First-principles data

Q: What does hybrid DFT (HSE06) give for Cl on O's site next to interstitial O in α-Al2O3 (R-3c) (charge 0, spin 1/2, about C1 symmetry, nucleus: Al with 4 O at 1.77 to 1.85 Å and 1 Cl at 2.28 Å, 2.93 Å from the atom with the most spin) (remark: this charge is never the stable one)?
A: The ²⁷Al quadrupolar coupling constant is 14.7 MHz, the quadrupole asymmetry parameter is 0.51, the Voronoi spin population of the atom is -0.003 electrons, the atomic s spin population ρ_s (PAW sphere) is -0.002 electrons and the atomic p spin population ρ_p (PAW sphere) is -0.002 electrons.